Simulation summary

compound; symmetry; system; theory; remark; result
wurtzite ZnO; P63mc; Mn on Zn's site, in its lowest form at each charge; DD-r2SCAN; not checked against measurements; "lowest principal value of the elastic dipole (positive if it expands the crystal) (charge +1, Fermi level at the valence band top) -0.1 eV; middle principal value of the elastic dipole (positive if it expands the crystal) (charge +1, Fermi level at the valence band top) 4.0 eV; highest principal value of the elastic dipole (positive if it expands the crystal) (charge +1, Fermi level at the valence band top) 4.0 eV"
zircon (ZrSiO4); -; H_i-V_Zr pair, in its lowest form at each charge; DD-r2SCAN; not checked against measurements; "lowest principal value of the elastic dipole (positive if it expands the crystal) (charge -3, Fermi level at the valence band top) 9.4 eV; middle principal value of the elastic dipole (positive if it expands the crystal) (charge -3, Fermi level at the valence band top) 11.4 eV; highest principal value of the elastic dipole (positive if it expands the crystal) (charge -3, Fermi level at the valence band top) 21.8 eV"
beta-Si3N4; #176; Nb_Si defect, in its lowest form at each charge; r2SCAN meta-GGA; "the supercell may bias an open shell's anisotropy; not checked against measurements"; "lowest principal value of the elastic dipole (positive if it expands the crystal) (charge 0) 10.4 eV; middle principal value of the elastic dipole (positive if it expands the crystal) (charge 0) 18.4 eV; highest principal value of the elastic dipole (positive if it expands the crystal) (charge 0) 22.9 eV"
bixbyite In2O3; -; V_In-Mg_In pair, in the lowest form on its migration path; r2SCAN meta-GGA; "the pair may not be bound; a rival form or path lies close; not checked against measurements"; "lowest principal value of the elastic dipole (positive if it expands the crystal) (charge -4, Fermi level at the valence band top) 4.6 eV; middle principal value of the elastic dipole (positive if it expands the crystal) (charge -4, Fermi level at the valence band top) 5.6 eV; highest principal value of the elastic dipole (positive if it expands the crystal) (charge -4, Fermi level at the valence band top) 11.8 eV"